Calculated properties

Mg1 Te4 Y2 in P-6m2, Y(Mg)× defect, 28-atom cell | DFT (PBE) | mean radial shift ⟨Δr⟩ of the defect's first neighbours (negative if inward): 0.101 Å | maximum host-atom displacement Δr_max: 0.218 Å
Al1 N3 Ti2 in P-1, V(N)× defect (site 3 of 4), 36-atom cell | DFT (r2SCAN) | mean radial shift ⟨Δr⟩ of the defect's first neighbours (negative if inward): 0.059 Å | maximum host-atom displacement Δr_max: 0.102 Å
Mg1 O2 Zn1 in P3m1, Zn(Mg)× defect (site 2 of 2), 32-atom cell | DFT (PBE) | mean radial shift ⟨Δr⟩ of the defect's first neighbours (negative if inward): 0.022 Å | maximum host-atom displacement Δr_max: 0.023 Å
Au5 Sb1 in R32, V(Sb)× defect, 24-atom cell | DFT (PBEsol) | mean radial shift ⟨Δr⟩ of the defect's first neighbours (negative if inward): -0.091 Å | maximum host-atom displacement Δr_max: 0.124 Å
Ge1 Pd3 Pt3 Si2 in P31m, V(Si)× defect, 27-atom cell | DFT (PBE) | mean radial shift ⟨Δr⟩ of the defect's first neighbours (negative if inward): -0.056 Å | maximum host-atom displacement Δr_max: 0.154 Å
Cd1 O6 Zn5 in R3, V(O)× defect (site 1 of 4), 24-atom cell | DFT (PBEsol) | mean radial shift ⟨Δr⟩ of the defect's first neighbours (negative if inward): -0.144 Å | maximum host-atom displacement Δr_max: 0.236 Å
NbWS2Se2 in P3m1, neutral S vacancy (next to 3 Nb), 24-atom cell | PBE+D3(BJ) | mean radial shift ⟨Δr⟩ of the defect's first neighbours (negative if inward): 0.139 Å | maximum host-atom displacement Δr_max: 0.210 Å
Mo3 S4 Se4 W1 in Pm, V(S)× defect (site 4 of 4), 24-atom cell | rev-vdW-DF2 | mean radial shift ⟨Δr⟩ of the defect's first neighbours (negative if inward): -0.019 Å | maximum host-atom displacement Δr_max: 0.039 Å
Al1 Ga1 N2 in P3m1, V(N)× defect (next to 3 Al and 1 Ga), 36-atom cell | DFT (PBEsol) | mean radial shift ⟨Δr⟩ of the defect's first neighbours (negative if inward): -0.022 Å | maximum host-atom displacement Δr_max: 0.084 Å
Sc2InN3 in P-3m1, neutral In-on-Sc antisite (site 3 of 3), 48-atom cell | DFT (r2SCAN) | mean radial shift ⟨Δr⟩ of the defect's first neighbours (negative if inward): 0.042 Å | maximum host-atom displacement Δr_max: 0.049 Å
Ge2STe in Pm, neutral S vacancy, under +0.8% of biaxial strain in the (001) plane (on the ordered crystal's own axes), 32-atom cell | DFT (PBE) | mean radial shift ⟨Δr⟩ of the defect's first neighbours (negative if inward): -0.494 Å | maximum host-atom displacement Δr_max: 1.649 Å
Hf1 Mo1 O6 Sr1 in F-43m, V(Sr)× defect, 36-atom cell | DFT (PBE) | mean radial shift ⟨Δr⟩ of the defect's first neighbours (negative if inward): 0.091 Å | maximum host-atom displacement Δr_max: 0.111 Å
Ge3 N8 Si2 Sn1 in Pm, Sn(Si)× defect (site 1 of 2), 28-atom cell | DFT (PBEsol) | mean radial shift ⟨Δr⟩ of the defect's first neighbours (negative if inward): 0.209 Å | maximum host-atom displacement Δr_max: 0.460 Å
boron phosphide (BP) in I-4m2, V(B)× defect, under +1.6% of biaxial strain in the (001) plane, 32-atom cell | DFT (PBE) | mean radial shift ⟨Δr⟩ of the defect's first neighbours (negative if inward): 0.032 Å | maximum host-atom displacement Δr_max: 0.051 Å
Au1 In2 in P4/nmm, V(In)× defect (next to 5 Au and 8 In), 24-atom cell | DFT (PBE) | mean radial shift ⟨Δr⟩ of the defect's first neighbours (negative if inward): -0.125 Å | maximum host-atom displacement Δr_max: 0.350 Å
NbW2CN2 in P3m1, neutral W vacancy (next to 3 C and 3 N), 24-atom cell | DFT (PBE) | mean radial shift ⟨Δr⟩ of the defect's first neighbours (negative if inward): 0.062 Å | maximum host-atom displacement Δr_max: 0.091 Å
B2 O6 Sc1 Y1 in R-3, V(Y)× defect, 40-atom cell | DFT (PBE) | mean radial shift ⟨Δr⟩ of the defect's first neighbours (negative if inward): 0.153 Å | maximum host-atom displacement Δr_max: 0.156 Å
C1 N3 Ti4 in P4/mmm, N(C)× defect, 32-atom cell | DFT (PBEsol) | mean radial shift ⟨Δr⟩ of the defect's first neighbours (negative if inward): 0.011 Å | maximum host-atom displacement Δr_max: 0.024 Å
HfZr2Ti2N5 in C2/m, neutral Hf-on-Zr antisite, 30-atom cell | DFT (r2SCAN) | mean radial shift ⟨Δr⟩ of the defect's first neighbours (negative if inward): -0.031 Å | maximum host-atom displacement Δr_max: 0.039 Å
Ag3 As2 Ca3 P1 in P3, V(As)× defect (next to 3 Ag and 6 Ca), 27-atom cell | DFT (PBEsol) | mean radial shift ⟨Δr⟩ of the defect's first neighbours (negative if inward): -0.009 Å | maximum host-atom displacement Δr_max: 0.044 Å
V6GaGe in Pm-3, neutral Ga-on-Ge antisite, 32-atom cell | DFT (PBEsol) | mean radial shift ⟨Δr⟩ of the defect's first neighbours (negative if inward): 0.020 Å | maximum host-atom displacement Δr_max: 0.023 Å
α-cristobalite-like carbon dioxide, V(C)× defect, 24-atom cell | DFT (r2SCAN) | mean radial shift ⟨Δr⟩ of the defect's first neighbours (negative if inward): 0.097 Å | maximum host-atom displacement Δr_max: 0.136 Å
Ir1 Mo1 in R-3m, V(Ir)× defect, 32-atom cell | DFT (PBEsol) | mean radial shift ⟨Δr⟩ of the defect's first neighbours (negative if inward): -0.009 Å | maximum host-atom displacement Δr_max: 0.033 Å
cubic Laves phase HfZn2, V(Zn)× defect, 24-atom cell | DFT (r2SCAN) | mean radial shift ⟨Δr⟩ of the defect's first neighbours (negative if inward): -0.059 Å | maximum host-atom displacement Δr_max: 0.061 Å